Simulation summary

- the reaction Rh(MeCp)(chd)* → Rh(chd)* + (MeCp)* on Rh(211) precovered with 7.9 NH per nm², 1.78 nm² cell, chd: 1,3-cyclohexadiene: harmonic transition-state theory on r2SCAN+rVV10//rev-vdW-DF2 (remark: the same calculation in rev-vdW-DF2 missed its lab check on clean surfaces' barriers; getting through the layer probably has a higher barrier; the slab's lower magnetic state isn't used; may be too fast, as any rise to the separated fragments isn't counted) log10(k_f/s⁻¹) at 200 °C 6.3, log10(k_f/s⁻¹) at 300 °C 7.1, log10(k_f/s⁻¹) at 400 °C 7.7, log10 of the unblocked reaction probability per gas-surface encounter at 300 °C (no blocking by the layer) -0.3
- the reaction Mo(N(CH3)2)4* → Mo(N(CH3)2)3* + N(CH3)2* on Mo/Si-terminated tetragonal MoSi2(110): harmonic transition-state theory on rev-vdW-DF2 (remark: this method missed its lab check on barriers) log10(k_f/s⁻¹) at 200 °C 4.0, log10(k_f/s⁻¹) at 300 °C 6.0, log10(k_f/s⁻¹) at 400 °C 7.4, log10 of the backward rate constant in site⁻¹ s⁻¹ at 300 °C and unit coverages -2.3, common logarithm of the reaction probability per molecule striking the surface from the gas at 300 °C 0.0
- the reaction H2O* + O* → 2 OH* on Al/Rh-terminated RhAl(110) precovered with 8.9 O per nm², 1.01 nm² cell: harmonic transition-state theory on optB88-vdW//rev-vdW-DF2 (remark: the same calculation in rev-vdW-DF2 missed its lab check on clean surfaces' barriers; the surface itself rearranges; the layer rearranges into a higher form than its reference, and a lower one may exist; may include a further rebuilding of the surface) log10(k_f/s⁻¹) at 200 °C, per site at unit coverages 11.0, log10(k_f/s⁻¹) at 300 °C, per site at unit coverages 11.3, log10(k_f/s⁻¹) at 400 °C, per site at unit coverages 11.6, log10 of the backward rate constant in site⁻¹ s⁻¹ at 300 °C and unit coverages 7.9
- reaction Ni(iPr-dad)2* → Ni(iPr-dad)* + iPr-dad* on Ni(111), iPr-dad: 1,4-diisopropyl-1,4-diazabutadiene: harmonic transition-state theory on optB88-vdW//rev-vdW-DF2 (remark: the same calculation in rev-vdW-DF2 missed its lab check on barriers; the barrier may be far too high, as the path may not begin at the reactant's lowest pose; DFT didn't follow the whole path) log10(k_f/s⁻¹) at 200 °C -2.6, log10(k_f/s⁻¹) at 300 °C 0.4, log10(k_f/s⁻¹) at 400 °C 2.6, log10 of the backward rate constant in site⁻¹ s⁻¹ at 300 °C and unit coverages -7.4, common logarithm of the reaction probability per molecule striking the surface from the gas at 300 °C 0.0
- SiBrCl2* → SiBrCl* + Cl* elementary reaction on Si-terminated ZrSi2 ((021) facet, axes c < a < b): harmonic transition-state theory on RPBE//rev-vdW-DF2 (remark: the barrier may be too low, as DFT didn't follow the whole path) log10(k_f/s⁻¹) at 200 °C 8.1, log10(k_f/s⁻¹) at 300 °C 8.9, log10(k_f/s⁻¹) at 400 °C 9.4, log10 of the backward rate constant in site⁻¹ s⁻¹ at 300 °C and unit coverages 3.2
- reaction Zr(CH3CH(CH2)CH3)F3* → Zr(CH3C(CH2)CH3)F3* + H* on Al-terminated D023-ZrAl3(110): harmonic transition-state theory on r2SCAN+rVV10//rev-vdW-DF2 (remark: the same calculation in rev-vdW-DF2 missed its lab check on barriers; the barrier may be too low, as DFT didn't follow the whole path) log10(k_f/s⁻¹) at 200 °C 10.2, log10(k_f/s⁻¹) at 300 °C 10.7, log10(k_f/s⁻¹) at 400 °C 11.2, log10 of the backward rate constant in site⁻¹ s⁻¹ at 300 °C and unit coverages 10.1
- *CH3C(N)NCH2O → *CH3C(N)NCH2 + *O over Cu(111): harmonic transition-state theory on r2SCAN+rVV10//rev-vdW-DF2 (remark: the same calculation in rev-vdW-DF2 missed its lab check on barriers) log10(k_f/s⁻¹) at 200 °C 6.0, log10(k_f/s⁻¹) at 300 °C 7.2, log10(k_f/s⁻¹) at 400 °C 8.1, log10 of the backward rate constant in site⁻¹ s⁻¹ at 300 °C and unit coverages 11.0
- the reaction MoCp(CO)2(NO)* → MoCp(CO)(NO)* + CO* on Mo(321) precovered with 10.8 H per nm², 1.67 nm² cell: harmonic transition-state theory on r2SCAN+rVV10//rev-vdW-DF2 (remark: the same calculation in rev-vdW-DF2 missed its lab check on clean surfaces' barriers; an adsorbed state may be short-lived; may be too fast, as any rise to the separated fragments isn't counted) log10(k_f/s⁻¹) at 200 °C 9.6, log10(k_f/s⁻¹) at 300 °C 10.2, log10(k_f/s⁻¹) at 400 °C 10.7